Simulation summary

| formula | symmetry | case | theory | remark | specific surface energy [J/m^2] | experiment |
|---|---|---|---|---|---|---|
| (112̄0)-oriented ZnGeN₂ surface | R3m | 4.8 Å thick layer | PBEsol | - | 1.5 | - |
| (110)-oriented ordered Ge₀.₅Si₀.₅O₂ surface | C222₁ | 10.0 Å thick layer | PBEsol | - | 1.1 | - |
| LaAgO2 | R-3m | (11-20) surface, 5.7 Å film | SevenNet-l3i5 (machine-learned potential) | - | 0.7 | - |
| (001)-oriented ZrSi2-type HfSi₂ surface | - | 7.3 Å thick layer | MACE-MPA-0 (machine-learned potential) | - | 1.8 | - |
| Si2CGe | P3m1 | (11-20) surface, 6.9 Å film | PET-OMAD-S (machine-learned potential) | - | 0.5 | - |
| (112̄0)-oriented SiC surface | R3̄m | 4.6 Å thick layer | non-SCC DFTB (tight binding) | - | 2.6 | SiC (phase not stated): mean surface energy 2.8 J/m² (ceramic) |
| Ni2Cu5 | C2/m | (100) surface, 12.4 Å film | r2SCAN+rVV10 | doubtful: it includes the strain energy of another functional's geometry | 2.3 | - |
| (100)-oriented AuCu₂Sn surface | Ama2 | 4.3 Å thick layer | PET-OMAD-S (machine-learned potential) | - | 1.0 | - |
| (110)-oriented Y₂ScInN₄ surface | P4mm | 11.9 Å thick layer | SCAN | doubtful: it includes the strain energy of another functional's geometry | 1.0 | - |
| (112̄0)-oriented PbGeCSi surface | P3m1 | 7.6 Å thick layer | LDA | doubtful: it includes the strain energy of another functional's geometry | 0.9 | - |
| (101)-oriented ordered Ba₀.₅Sr₀.₅Cl₂ surface | P4/mmm | 12.3 Å thick layer | PBEsol+D3 | - | 0.3 | - |
| (110)-oriented tetragonal AgInS₂ surface | - | 8.4 Å thick layer | PBE | - | 0.3 | - |
| (110)-oriented CoPtNi surface | I4mm | 9.3 Å thick layer | r²SCAN | doubtful: it includes the strain energy of another functional's geometry | 2.2 | - |
| (111)-oriented L12 Pt₃Ni surface | - | 9.0 Å thick layer | LDA | not the ground state; doubtful: it includes the strain energy of another functional's geometry | 2.4 | - |
| (101̄0)-oriented AgLiCl₂ surface | R3̄m | 4.3 Å thick layer | PBE | doubtful: it includes the strain energy of another functional's geometry | 0.2 | - |
| Ti2GaAl | Pmmm | (110) surface, 9.3 Å film | PBE | - | 1.6 | - |
| In2AlSb3 | I-4m2 | (100) surface, 4.5 Å film | PBEsol | - | 0.4 | - |
| KTlBr2 | P-3m1 | (11-20) surface, 4.5 Å film | PBE | doubtful: it includes the strain energy of another functional's geometry | 0.2 | - |
| (100)-oriented LiMnAs surface | P4/nmm | 5.7 Å thick layer | PBE | not the ground state; doubtful: it includes the strain energy of another functional's geometry | 0.6 | - |
| NiTi | P21/m | (010) surface, 6.0 Å film | r2SCAN+rVV10 | doubtful: it includes the strain energy of another functional's geometry | 2.7 | - |
| YMnAl | P4/nmm | (100) surface, 6.3 Å film | LDA | doubtful: it includes the strain energy of another functional's geometry | 1.6 | - |
| α-quartz SiO2 | P3221 | (0001) surface, 9.1 Å film | PBE | doubtful: it includes the strain energy of another functional's geometry | 2.3 | SiO2 (quartz, P3121): mean surface energy 0.78 J/m² (powder) |
| (010)-oriented ordered Hf₀.₅Zr₀.₅O₂ surface | Pmmn | 7.2 Å thick layer | RPBE | doubtful: it includes the strain energy of another functional's geometry | 0.7 | - |
| (0001)-oriented ScHf₃ surface | P6₃/mmc | 5.0 Å thick layer | revPBE | doubtful: it includes the strain energy of another functional's geometry | 1.5 | - |